[MACE-MPA-0 (machine-learned potential)] Fe₈Co₆MnNi in Fmmm: Voigt–Reuss–Hill shear modulus = 89.22 GPa, modulus of elasticity (Hill average) = 231.1 GPa, maximum zone-centre phonon frequency ω_max of the modelled cell = 279.8 1/cm, energy relative to the composition-weighted average of Fe₄Co₃Ni and Fe₄Co₃Mn in their Pmmm forms = 2.688 meV/atom, VRH Poisson's ratio = 0.295, isotropic aggregate VP = 6.129 km/s
[GGA-PBEsol] ScMo₃Fe₈ in P3m1, substitutional vanadium impurity at the molybdenum site (next to 12 Fe and 4 Mo), substituted fraction x = 1/9 (remark: doubtful): density of states within about 0.4 eV of the Fermi energy = 1.299 states/eV per atom, spin polarization near the Fermi level = 1.51 %, cell spin magnetic moment = 5.974 μB, largest single-site spin moment (m_max) = 1.109 μB